B20 PtAl(001) surface (#198), thickness t = 7.3 Å by DFT (PBEsol) → surface energy 1.64 J/m²
wurtzite indium mononitride(11-20) surface (#186), thickness t = 3.5 Å by DFT (PBE) (remark: doubtful: it includes the strain energy of another functional's geometry) → surface energy 1.13 J/m²
YNiC2 (Amm2), (010) surface, 4.5 Å film by MACE-MPA-0 (machine-learned potential) → surface energy 2.04 J/m²
CdHgS2(11-20) surface (#160), thickness t = 4.2 Å by SevenNet-0 (machine-learned potential) → surface energy 0.17 J/m²
GeS (R3m), (11-20) surface, 11.3 Å film by RPBE (remark: doubtful: it includes the strain energy of another functional's geometry) → surface energy -0.05 J/m²
Al2AsSb(100) surface (#115), thickness t = 14.8 Å by PET-MAD-S 1.6 (machine-learned potential) → surface energy 0.71 J/m²
MgZnO2(100) surface (#31), thickness t = 6.5 Å by SevenNet-l3i5 (machine-learned potential) → surface energy 1.09 J/m²
C49 titanium disilicide(001) surface (#63), thickness t = 8.9 Å by DFT-LDA (remark: doubtful: it includes the strain energy of another functional's geometry) → surface energy 1.96 J/m²
Zr2InC MAX phase(11-20) surface (#194), thickness t = 8.3 Å by DFT-LDA (remark: doubtful: it includes the strain energy of another functional's geometry) → surface energy 2.29 J/m²
NaZnSb (sodium zinc antimonide) (#129), (100) surface, thickness t = 6.7 Å by PET-OMAD-S (machine-learned potential) → surface energy 0.42 J/m²
Ti2HfCN2 (Imm2), (010) surface, 6.5 Å film by PET-OMat-S (machine-learned potential) → surface energy 1.32 J/m²
GeSc2SeTe3(010) surface (#44), thickness t = 8.7 Å by DFT-LDA (remark: doubtful: it includes the strain energy of another functional's geometry) → surface energy 0.46 J/m²
InAlAsSb(11-20) surface (#160), thickness t = 8.6 Å by revPBE+D3 (remark: doubtful: it includes the strain energy of another functional's geometry) → surface energy 0.55 J/m²
CdSnO3 (cadmium metastannate) (#12), (001) surface, thickness t = 21.1 Å by SevenNet-l3i5 (machine-learned potential) → surface energy 0.84 J/m²
Ta3Ge2Si4(001) surface (#5), thickness t = 13.3 Å by MACE-MPA-0 (machine-learned potential) → surface energy 1.61 J/m²
SiC (carborundum) (#166), (11-20) surface, thickness t = 9.2 Å by non-SCC DFTB (tight binding) → surface energy 2.34 J/m²; vs measured: SiC (hexagonal, P63mc): mean surface energy 3 J/m²
RuCoAl2(110) surface (#225), thickness t = 8.2 Å by DFT (PBEsol) → surface energy 2.56 J/m²
HfZrC2(110) surface (#123), thickness t = 4.6 Å by PW91 (remark: doubtful: it includes the strain energy of another functional's geometry) → surface energy 1.71 J/m²
TiMo2(010) surface (#69), thickness t = 4.6 Å by PET-OMAD-S (machine-learned potential) → surface energy 2.46 J/m²
WMo(100) surface (#65), thickness t = 7.9 Å by DFT (PBEsol) (remark: doubtful: it includes the strain energy of another functional's geometry) → surface energy 4.01 J/m²
TiIrO4 (Cmmm), (010) surface, 6.5 Å film by DFT (PBE) → surface energy 0.77 J/m²
ε-dititanium nitride(100) surface (#136), thickness t = 14.9 Å by DFT (PBE) → surface energy 2.80 J/m²
RuO2 (P42/mnm), (001) surface, 10.8 Å film by r2SCAN meta-GGA → surface energy 2.00 J/m²
Cu2InScO4(11-20) surface (#164), thickness t = 6.6 Å by MACE-MPA-0 (machine-learned potential) → surface energy 0.86 J/m²
ScAlO3 (scandium orthoaluminate) (#12), (001) surface, thickness t = 5.8 Å by SevenNet-l3i5+D3(BJ) (machine-learned potential) → surface energy 1.60 J/m²
In4GaSb5(11-20) surface (#160), thickness t = 7.0 Å by MACE-MPA-0 (machine-learned potential) → surface energy 0.39 J/m²
beta-TaNO(001) surface (#14), thickness t = 5.1 Å by AM05 (remark: doubtful: it includes the strain energy of another functional's geometry) → surface energy 1.68 J/m²
HfPdSi (Pnma), (001) surface, 11.3 Å film by SevenNet-0 (machine-learned potential) → surface energy 1.92 J/m²
ZrTi5N6(010) surface (#12), thickness t = 13.7 Å by DFT (PBE) → surface energy 2.66 J/m²
Pt2GeSi (Pmn21), (100) surface, 3.6 Å film by WC (remark: doubtful: it includes the strain energy of another functional's geometry) → surface energy 1.12 J/m²
Hf2ZrCN2(110) surface (#107), thickness t = 9.1 Å by DFT (PBEsol) → surface energy 1.72 J/m²
NaCl-type sodium hydride(001) surface, thickness t = 21.5 Å by r2SCAN meta-GGA → surface energy 0.26 J/m²